{"formula": "HfO₈SiZr₂", "sg": "Cmmm", "xc": "AM05", "directionally averaged hole effective mass (harmonic mean) [m_e]": 2.140}
{"formula": "Ga2PAs", "sg": "Pmn21", "xc": "r2SCAN", "directionally averaged hole effective mass (harmonic mean) [m_e]": 0.193}
{"formula": "low cristobalite (silicon(IV) oxide)", "xc": "PBE", "directionally averaged hole effective mass (harmonic mean) [m_e]": 1.964}
{"formula": "Li2HgSi2O6", "sg": "R-3", "xc": "PBE", "remark": "doubtful", "directionally averaged hole effective mass (harmonic mean) [m_e]": 2.718}